DFT results

1. CaₓPb₁₋ₓTiO₃ (x = 0.5)–NaSbO₃ heterointerface on LaAlO₃(001): a dielectric-dependent hybrid with spin–orbit coupling valence band lineup (first layer measured from the second layer) 2.69 eV, calculated band gap E_g of the first layer 2.05 eV, calculated band gap E_g of the second layer 4.08 eV
2. face-centered cubic Au(110)/cubic BaZrO₃(100) contact, fit 3: r²SCAN+rVV10 with HSE06 band edges (remark: this method failed a lab check: a barrier's change between two metals on one substrate) E_c − E_F at the interface 1.91 eV, E_F − E_v at the interface 2.77 eV
3. tetragonal Mo₂N(001)/B1 MgO(100) junction, fit 2: r²SCAN+rVV10 shortest nearest-neighbour distance across the interface 2.48 Å, interface dipole 1.30 eV
4. rutile-type RuO₂(100)/hexagonal ZrNi₃(10-10) junction, fit 3: r²SCAN+rVV10 ideal work of separation 4.08 J/m2, shortest nearest-neighbour distance across the interface 1.82 Å, ΔΦ (film relative to the substrate) 1.84 eV
5. cubic CdS(110)/antiferroelectric PbZrO₃(100) junction, fit 2: r²SCAN+rVV10 ideal work of separation 0.597 J/m2, shortest nearest-neighbour distance across the interface 2.25 Å, interface dipole 0.622 eV
6. cubic CdS(110) on a tetragonal BaTiO₃(110) substrate, fit 2: r²SCAN+rVV10 with HSE06 band edges valence band lineup (film measured from the substrate) 1.28 eV, conduction band lineup (film measured from the substrate) 0.103 eV
7. cubic CoO(100) on a cubic CrN(100) substrate: r²SCAN+rVV10 with HSE06 band edges valence band lineup (film measured from the substrate) -0.989 eV, conduction band lineup (film measured from the substrate) 1.01 eV
8. Pnma SrRuO3(100) on Fd-3m Mg2GeO4(110): r²SCAN+rVV10 shortest nearest-neighbour distance across the interface 1.79 Å, interface dipole -0.774 eV
9. 1L-SnSe in contact with Tl(10-10): r²SCAN+rVV10 work of separation without relaxation 0.489 J/m2, vertical distance between the monolayer and the surface 2.92 Å, work function Φ of the contact 3.65 eV, sheet-induced vacuum level shift 0.212 eV
10. hexagonal MoTe₂(0001)/rhombohedral AgScO₂(0001) junction: r²SCAN+rVV10 ideal work of separation 0.994 J/m2, shortest nearest-neighbour distance across the interface 2.56 Å, interface dipole 0.478 eV
11. tetragonal NbW₉ (111) (P4/mmm, #123): r2SCAN surface energy γ 3.60 J/m2
12. P4mm BaTiO3(100) on P4/nmm PbBrF(001): r²SCAN+rVV10 ideal work of separation 0.576 J/m2, shortest nearest-neighbour distance across the interface 2.79 Å, interface dipole 0.705 eV
13. α-CaF₂(110) on a tetragonal CuGaS₂(101) substrate, fit 2: r²SCAN+rVV10 with HSE06 band edges valence band lineup (film measured from the substrate) -4.37 eV, conduction band lineup (film measured from the substrate) 2.94 eV
14. I4/mmm MoSi2(001) on Fm-3m KCl(100): r²SCAN+rVV10 shortest nearest-neighbour distance across the interface 3.78 Å, interface dipole 0.448 eV
15. cubic NaCl(100) on an orthorhombic RuSb₂(010) substrate: r²SCAN+rVV10 with HSE06 band edges valence band lineup (film measured from the substrate) -2.43 eV, conduction band lineup (film measured from the substrate) 3.74 eV
16. hexagonal PbI₂(0001) [4H polytype] on a hexagonal BN(0001) substrate: r²SCAN+rVV10 with HSE06 band edges valence band lineup (film measured from the substrate) 0.269 eV, conduction band lineup (film measured from the substrate) -3.05 eV